First-principles data

With r²SCAN, we obtain for La2MgSi3 (Fmmm, no. 69) an imaginary part of the dielectric constant due to interband transitions at 3 eV of 14 and an imaginary part of the dielectric constant due to interband transitions at 5 eV of 7.6.

With r²SCAN, we obtain for SrIr2Ga2 (P4/nmm, no. 129) an imaginary part of the dielectric constant due to interband transitions at 3 eV of 12 and an imaginary part of the dielectric constant due to interband transitions at 5 eV of 5.2.

With r²SCAN, we obtain for YCuAuIn (F-43m, no. 216) an imaginary part of the dielectric constant due to interband transitions at 3 eV of 8.6 and an imaginary part of the dielectric constant due to interband transitions at 5 eV of 8.0.

With r²SCAN, we obtain for NiTi6N4 (Cmcm, no. 63) an imaginary part of the dielectric constant due to interband transitions at 0.5 eV of 93, an imaginary part of the dielectric constant due to interband transitions at 0.75 eV of 47, an imaginary part of the dielectric constant due to interband transitions at 1 eV of 35, an imaginary part of the dielectric constant due to interband transitions at 1.25 eV of 30, an imaginary part of the dielectric constant due to interband transitions at 1.5 eV of 26 and an imaginary part of the dielectric constant due to interband transitions at 2 eV of 15.

With r²SCAN, we obtain for TiTa5C6 (C2/m, no. 12) an imaginary part of the dielectric constant due to interband transitions at 0.5 eV of 24, an imaginary part of the dielectric constant due to interband transitions at 0.75 eV of 11, an imaginary part of the dielectric constant due to interband transitions at 1 eV of 11, an imaginary part of the dielectric constant due to interband transitions at 1.25 eV of 9.0, an imaginary part of the dielectric constant due to interband transitions at 1.5 eV of 8.4 and an imaginary part of the dielectric constant due to interband transitions at 2 eV of 7.7.

Calculations on Sr3Ga4Al2 (P-6m2, no. 187) with r²SCAN yield an imaginary part of the dielectric constant due to interband transitions at 3 eV of 15 and an imaginary part of the dielectric constant due to interband transitions at 5 eV of 5.9.

Calculations on La2Ru2Zn (C2/c) with r²SCAN yield an imaginary part of the dielectric constant due to interband transitions at 3 eV of 18 and an imaginary part of the dielectric constant due to interband transitions at 5 eV of 8.3.

With r²SCAN, we obtain for Ti2VIr (P42/mmc, no. 131) an imaginary part of the dielectric constant due to interband transitions at 3 eV of 14 and an imaginary part of the dielectric constant due to interband transitions at 5 eV of 11.

Calculations on Sc3Pd5Zn (P63/mcm, no. 193) with r²SCAN yield an imaginary part of the dielectric constant due to interband transitions at 3 eV of 13 and an imaginary part of the dielectric constant due to interband transitions at 5 eV of 9.8.

Calculations on CoIn (P6/mmm, no. 191) with r²SCAN yield an imaginary part of the dielectric constant due to interband transitions at 0.5 eV of 32, an imaginary part of the dielectric constant due to interband transitions at 0.75 eV of 22, an imaginary part of the dielectric constant due to interband transitions at 1 eV of 28, an imaginary part of the dielectric constant due to interband transitions at 1.25 eV of 33, an imaginary part of the dielectric constant due to interband transitions at 1.5 eV of 28 and an imaginary part of the dielectric constant due to interband transitions at 2 eV of 18.

Calculations on HfSe (P63/mmc) with r²SCAN yield an imaginary part of the dielectric constant due to interband transitions at 3 eV of 12 and an imaginary part of the dielectric constant due to interband transitions at 5 eV of 8.5.

Calculations on HfFe4Ga (F-43m, no. 216) with r²SCAN yield an imaginary part of the dielectric constant due to interband transitions at 0.5 eV of 87, an imaginary part of the dielectric constant due to interband transitions at 0.75 eV of 77, an imaginary part of the dielectric constant due to interband transitions at 1 eV of 46, an imaginary part of the dielectric constant due to interband transitions at 1.25 eV of 29, an imaginary part of the dielectric constant due to interband transitions at 1.5 eV of 29 and an imaginary part of the dielectric constant due to interband transitions at 2 eV of 23.